Within r2SCAN-L, the neutral krypton interstitial in Al5Ir (I4/mcm) (supercell size: 24 atoms, chemical potential limit: Ir-rich) (remark: doubtful: it includes the strain energy of another functional's geometry) is found to have a formation energy of 6.25 eV.

Neutral antisite zirconium on the hafnium sublattice (site 1 of 3) in Zr2Hf3SSe9 (P3m1) (supercell size: 45 atoms, reference: pure elements) was studied in rVV10, where its formation energy equals -0.09 eV.

A neutral Cu interstitial in P (Amm2) (24-atom cell, from the pure elements) was studied in r2SCAN+rVV10 (remark: doubtful: it includes the strain energy of another functional's geometry), where its formation energy equals 0.23 eV.

A neutral nitrogen vacancy (site 5 of 5) in NbTi5CN5 (P3m1) (supercell size: 48 atoms, reference: pure elements) was studied in vdW-DF3-opt2 (remark: doubtful: it includes the strain energy of another functional's geometry), where its formation energy equals 3.19 eV.

The neutral oxygen interstitial in NiAgTe2 (R-3m) (supercell size: 28 atoms, reference: pure elements) was studied in OFR2 (remark: doubtful: it includes the strain energy of another functional's geometry), where its formation energy equals -0.95 eV.

A neutral zinc vacancy in Al4ZnTi5 (P4/mmm) (supercell size: 40 atoms, reference: pure elements) was studied in MACE-MPA-0 (machine-learned potential), where its formation energy equals 2.13 eV.

A neutral Ir vacancy (next to 5 Ir and 7 Rh) in Ir2Rh3 (P-1) (30-atom cell, Rh-rich) was studied in DFT-LDA (remark: doubtful: it includes the strain energy of another functional's geometry), where its formation energy equals 2.64 eV.

Within MACE-MPA-0+D3(BJ) (machine-learned potential), a neutral cadmium vacancy (site 3 of 4) in Cd4STe3 (R3m) (supercell size: 32 atoms, reference: pure elements) is found to have a formation energy of 1.86 eV.

Within GGA-PBEsol, the neutral phosphorus self-interstitial in Al3PAsSb (C2221) (supercell size: 24 atoms, reference: pure elements) (remark: doubtful: it relaxed to a cell whose proportions differ from the given one's by over 8%) is found to have a formation energy of 2.40 eV.

A neutral zinc vacancy in Zn6Au6Ca (P6/mmm) (supercell size: 39 atoms, reference: pure elements) was studied in SG4 (remark: doubtful: it includes the strain energy of another functional's geometry), where its formation energy equals 1.06 eV.

Within DFT-LDA, a neutral fluorine vacancy in BiSF (P63mc) (supercell size: 24 atoms, reference: pure elements) (remark: doubtful: it includes the strain energy of another functional's geometry) is found to have a formation energy of 4.12 eV.

Neutral antisite phosphorus on the rhodium sublattice in Rh2SrP2 (I4/mmm) (supercell size: 25 atoms, reference: pure elements) was studied in GGA-PBEsol, where its formation energy equals 2.21 eV.